First-principles data

Q: What does HSE06 (partly with r²SCAN force constants) + T-matrix and Boltzmann transport give for Cu on Sn's site in rutile SnO2 (P42/mnm) (charge -1, 2 unpaired electrons, no free-carrier scattering, 1e20 defects/cm³) (remark: the same calculation in r2SCAN missed its lab check on dopants that give free carriers; leaves out scattering by the defect's spin or reorientation)?
A: The mean phonon-defect scattering rate from the mass change alone (1.5 THz) is 0.16 ns⁻¹, the mean phonon-defect scattering rate from the mass change alone (2 THz) is 0.56 ns⁻¹, the mean phonon-defect scattering rate from the mass change alone (3 THz) is 3.6 ns⁻¹, the mean phonon-defect scattering rate from the mass change alone (4 THz) is 19 ns⁻¹, the mean phonon-defect scattering rate from the mass change alone (6 THz) is 36 ns⁻¹ and the mean phonon-defect scattering rate from the mass change alone (8 THz) is 26 ns⁻¹.

Q: What does HSE06 give for F occupying the oxygen site in underdense a-InGaZnO$_{4}$ (ρ = 5.24 g cm⁻³) (on a fourfold-coordinated O site with Ga (1.86, 1.90 Å) and Zn (2.03, 2.27 Å) neighbors in the defect-free host) (remark: a learned potential made the glass; not checked against measurements; one site in one model; one of its charges may have a lower form; the ion has left its site, so it's more like an interstitial near a neutral vacancy; includes a lasting rearrangement of the glass)?
A: The transition level below conduction band (+1/-1) is -0.42 eV.